Simulation summary

Within r2SCAN, vacancy-assisted Si migration in zirconium(IV) carbide [Fm-3m, #225] (substitutional on the C site, paired with V_C) is found to have a μ(Si) in the lowest-energy state of 0 μB, a defect-induced volume change upon relaxation, lowest-energy state of 13.0 Å³ and a shortest Si-Zr distance in the lowest-energy state of 2.49 Å.